Simulation summary

GaAl4BP6 (space group P3m1), on the lattice of GaAl4BAs6; r²SCAN; Hill shear modulus 46.37 GPa; Young's modulus (Voigt–Reuss–Hill average) 109.2 GPa; stiffness matrix element C11 114.3 GPa; stiffness matrix element C12 34.47 GPa; stiffness matrix element C13 15.23 GPa
Ga4Al3As7 (space group R3); PET-MAD-S 1.6 (machine-learned potential); Hill shear modulus 40.26 GPa; Young's modulus (Voigt–Reuss–Hill average) 100.5 GPa; Poisson's ratio (Voigt–Reuss–Hill average) 0.248; empirically predicted hardness HV 6.079 GPa; polycrystalline longitudinal elastic wave velocity vl 5.120 km s⁻¹; S-wave velocity of the polycrystalline material 2.962 km s⁻¹
monoclinic Co6PtPd intermetallic (space group Cm, No. 8); EAM (force field); Hill shear modulus 57.38 GPa; Young's modulus (Voigt–Reuss–Hill average) 156.4 GPa; Poisson's ratio (Voigt–Reuss–Hill average) 0.362; polycrystalline longitudinal elastic wave velocity vl 4.855 km s⁻¹; S-wave velocity of the polycrystalline material 2.256 km s⁻¹; elastic-constant Debye temperature TD 329.8 K
hexagonal chromium phosphide (CrP2) (space group P-6m2, No. 187); r²SCAN; Hill shear modulus 81.39 GPa; Young's modulus (Voigt–Reuss–Hill average) 206.2 GPa; stiffness matrix element C11 189.0 GPa; stiffness matrix element C12 94.36 GPa; stiffness matrix element C13 90.48 GPa
rhombohedral Al2GaB2As5 (space group R3m, No. 160); PET-OMat-S (machine-learned potential); Hill shear modulus 49.12 GPa; Young's modulus (Voigt–Reuss–Hill average) 122.1 GPa; stiffness matrix element C11 139.9 GPa; stiffness matrix element C12 41.54 GPa; stiffness matrix element C13 41.73 GPa; stiffness matrix element C33 187.0 GPa
tetragonal Au4TeSe5 (space group I4/m, No. 87); MACE-MPA-0 (machine-learned potential); Hill shear modulus 24.17 GPa; Young's modulus (Voigt–Reuss–Hill average) 66.07 GPa; stiffness matrix element C11 131.9 GPa; stiffness matrix element C12 65.14 GPa; stiffness matrix element C13 53.94 GPa; stiffness matrix element C33 134.7 GPa
Fe2Co2Ni5 (space group C2/m); MACE-MPA-0 (machine-learned potential); Hill shear modulus 90.55 GPa; Young's modulus (Voigt–Reuss–Hill average) 234.5 GPa; Poisson's ratio (Voigt–Reuss–Hill average) 0.295; polycrystalline longitudinal elastic wave velocity vl 6.000 km s⁻¹; S-wave velocity of the polycrystalline material 3.235 km s⁻¹; elastic-constant Debye temperature TD 481.2 K
rhombohedral rubidium yttrium bismuth hydride (RbYBiH) (space group R3m, No. 160); GGA-PBEsol; Hill shear modulus 5.97 GPa; Young's modulus (Voigt–Reuss–Hill average) 15.99 GPa; stiffness matrix element C11 25.48 GPa; stiffness matrix element C12 15.65 GPa; stiffness matrix element C13 10.48 GPa
hexagonal MgHf4N2Se (space group P-6m2, No. 187); SevenNet-0 (machine-learned potential); Hill shear modulus 43.21 GPa; Young's modulus (Voigt–Reuss–Hill average) 115.4 GPa; stiffness matrix element C11 189.7 GPa; stiffness matrix element C12 74.37 GPa; stiffness matrix element C13 92.47 GPa; stiffness matrix element C33 155.1 GPa